Crystal, System, Theory, Remark, "W 4f7/2 binding energy (referenced to the Fermi level, calibrated to one measured line) [eV]", XPS chemical shift of W 4f7/2 from the substrate component [eV]
pristine tungsten (110) substrate, "surface W atom (bonded to 10 W, and to O and C of the adsorbate; 0.1 Å above the adsorbate-free surface's top heavy atom; one of 2 alike) beside intact adsorbed tricarbonyl(1,3-cyclohexadiene)ruthenium, coverage 0.88 per nm²", PBEsol ΔSCF on r2SCAN+rVV10 geometries, "its lab check passed, but had no case like this; partly dissociated, with a bond stretched by over 18%", 31.57, 0.18